DFT results

* bare (111) face of copper, reaction HfCp2Me2 → HfC11H13* + CH3* (HfCp2Me2 = bis(cyclopentadienyl)dimethylhafnium) at a full inhibitor layer of aniline (bound by aniline → C6H6N* + ½ H2; 5.4 per nm²), surface cell area 1.48 nm²: rev-vdW-DF2//r2SCAN+rVV10 (remark: not checked against measurements; a surface atom is drawn up, over an unknown barrier; the top may be a constrained point on the way into the layer) ΔE‡ relative to the separated reactants 3.81 eV, inhibitor-induced shift in transition-state energy (inhibited minus uninhibited surface, each at its best site) 3.75 eV
* bare (0001) face of ruthenium, reaction HfCp2Me2 → C12H15Hf* + H* (by C-H scission; HfCp2Me2 = bis(cyclopentadienyl)dimethylhafnium) at a full inhibitor layer of acetylacetone (enol) (bound by Hacac → C5H7O2* + ½ H2; 2.5 per nm²), less one molecule per cell,, surface cell area 1.57 nm²: rev-vdW-DF2//r2SCAN+rVV10 (remark: not checked against measurements) ΔE‡ relative to the separated reactants -0.06 eV, activation barrier relative to the adsorbed state 0.85 eV, inhibitor-induced shift in transition-state energy (inhibited minus uninhibited surface, each at its best site) 0.97 eV, reaction energy from the separated reactants to the adsorbed products -0.80 eV
* amorphous HfO₂ with 6.7 OH per 100 Å² of surface, reaction C5H9O2* + H2O → tBuCOOH + OH* at a full inhibitor layer of pivalic acid (bound by tBuCOOH + OH* → C5H9O2* + H2O; 3.3 per nm²), surface cell area 1.19 nm²: rev-vdW-DF2//r2SCAN+rVV10 (remark: r2SCAN+rVV10 missed its lab check on layers' densities and losses; a higher saddle may lie on the way; one patch of a glass that a learned potential made) ΔE‡ relative to the separated reactants 0.21 eV
* clean TiN(100), reaction [C5H7O2]* + TiCl4 → Cl* + [C5H7O2]TiCl3* at a full inhibitor layer of acetylacetone (enol) (bound by Hacac → C5H7O2* + ½ H2; 3.4 per nm²), less one molecule per cell,, surface cell area 1.78 nm²: rev-vdW-DF2//r2SCAN+rVV10 (remark: not checked against measurements; from a constrained structure, not a true saddle; the top may be a constrained point on the way into the layer) ΔE‡ relative to the separated reactants -0.24 eV